Simulation summary

With PBEsol, we obtain for tetragonal Ir4MnGd2As3 (P-4m2, no. 115) a shear modulus (Hill average) of 69.56 GPa, a Young's modulus (Hill average) of 184.8 GPa, an elastic constant C11 of 267.7 GPa, an elastic constant C12 of 126.7 GPa, an elastic constant C13 of 139.1 GPa and an elastic constant C33 of 265.8 GPa.

With HISS, we obtain for orthorhombic Sc4SbS2 (Cmcm, no. 63) a density of states within about 0.4 eV of the Fermi level of 0.375 states/eV per atom.

With HSE06+D3, we obtain for trigonal InHgTeI (P3m1, no. 156) (+1.6% (0001) biaxial strain) a lattice constant a of 4.407 Å, a lattice constant c of 9.044 Å, a density of 6.222 g/cm³, a mean distance to the nearest neighbour of 2.805 Å, a shortest distance from In to its first shell of neighbours of 2.673 Å and a longest distance from In to its first shell of neighbours of 2.855 Å.

With MACE-MPA-0 (machine-learned potential), we obtain for cubic GaMn2Nb (Fm-3m, no. 225) a formation energy of -0.21 eV per atom.

With r2SCAN+D3(BJ)+SOC, we obtain for orthorhombic C7BrF4N (Pna21, no. 33) (external pressure of 4 GPa) a mean electron effective mass of 2.77 electron masses.

Calculations on hexagonal Sn3Se2Te4 (P-6m2, no. 187) (in the unit cell of Mo3Se2Te4) with vdW-DF2 yield a computed band gap of 0.00 eV.

With r2SCAN, we obtain for ZnTe (P6422) a mean electron effective mass of 0.09 electron masses. When ZnTe (F-43m) is measured, the electron mass is 0.12 m_e (average weighted mass).

With LDA, we obtain for orthorhombic Sn2Rh (Pnma, no. 62) (remark: doubtful: it includes the strain energy of another functional's geometry) an energy relative to the Fddd structure of 73.00 meV/atom.